First-principles data

| crystal | symmetry | system | theory | result | lab value |
|---|---|---|---|---|---|
| ordered W2.5Mo0.5Cr2 | P4/mmm, no. 123 | - | r²SCAN | magnetisation 0.027 T; spin polarisation at Fermi level -28 % | - |
| Sr2ZnH6 | P-3m1, no. 164 | - | r²SCAN | electron mass (in the ab plane) 0.31 m_e; electron mass (along c) 0.70 m_e | - |
| Ca2Cu3GaGe4 | P-4m2, no. 115 | - | r²SCAN | mean interband ε2 from 800 to 2500 nm 19 | - |
| K5Tl(CO3)Se3 | P-1, no. 2 | - | r²SCAN shifted to the HSE06 gap | refractive index at 589 nm (at 43° from b) 2.09; refractive index at 589 nm (at 41° from a) 2.22; refractive index at 589 nm (at 37° from c) 2.26 | - |
| TiAu6Al2 | Fmmm, no. 69 | - | r²SCAN | wavelength (dip in reflectance) 410 nm; reflectance (dip in reflectance) 51 % | - |
| SrMg2Ir | Cmcm, no. 63 | - | r²SCAN | plasma frequency 3.97 eV; rms Fermi velocity 5.43 ×10⁵ m/s; resistivity times mean free path 18.6 ×10⁻¹⁶ Ω m²; lowest plasma frequency 3.56 eV; highest plasma frequency 4.48 eV; resistivity times mean free path along best axis 16.6 ×10⁻¹⁶ Ω m² | - |
| Pd3Te2 | Cmcm, no. 63 | - | r²SCAN | mean Bader basin volume (Pd) 17.6 Å³; mean Bader basin volume (Te) 23.2 Å³ | - |
| ZnCoP2O7 | P-1 | - | r²SCAN+U | elastic constant (C24) 15.4 GPa; elastic constant (C25) -1.3 GPa; elastic constant (C26) 10.7 GPa; elastic constant (C34) 7.3 GPa; elastic constant (C35) -25.7 GPa; elastic constant (C36) -0.9 GPa | - |
| NiRu2Pt | Pmma | - | r²SCAN | formation energy 0.02 eV/atom | - |
| C11H15NO4 | P21 | - | r²SCAN+rVV10 | mean Bader charge (C) 0.32 e; mean Bader charge (H) 0.16 e; mean Bader charge (O) -1.22 e; mean Bader charge (N) -1.14 e | - |
| Eu2SiO3Cl2 | I4/m | - | r²SCAN | site moments (Eu) 6.76 μB | - |
| Sb4(P2Se6)3 | P2_1/c, no. 14 | 121Sb Mössbauer spectrum | r²SCAN+rVV10 | mean isomer shift against InSb -6.53 mm/s | - |
| ordered TiSb0.5P0.5 | R3m, no. 160 | - | r²SCAN | calculated band gap with spin-orbit coupling 0.00 eV | - |
| BiOF | R-3m, no. 166 | - | r²SCAN shifted to the HSE06 gap | refractive index at long wavelengths 2.10; electronic permittivity 4.40; refractive index at 589 nm 2.15; birefringence at long wavelengths 0.043; birefringence at 589 nm 0.051; Abbe number 27 | BiOF (zavaritskite, P4/nmm): refractive index 2.213 (at 589 nm) |
| NaYSnCl6 | P-31c, no. 163 | - | r²SCAN+rVV10 shifted to the HSE06 gap | refractive index at long wavelengths 1.88; electronic permittivity 3.55; refractive index at 589 nm 1.94; birefringence at long wavelengths 0.017; birefringence at 589 nm 0.016; Abbe number 20 | - |
| RbVBr3 | P6_3cm, no. 185 | - | r²SCAN+U+rVV10 | electrons per atom (filled shells, Rb 4p) 6.0; band centre from the valence band top (filled shells, Rb 4p) -10.80 eV; electrons per atom (filled shells, V 3d) 3.7; band centre from the valence band top (filled shells, V 3d) -0.91 eV; electrons per atom (filled shells, Br 4p) 5.6; band centre from the valence band top (filled shells, Br 4p) -2.96 eV | - |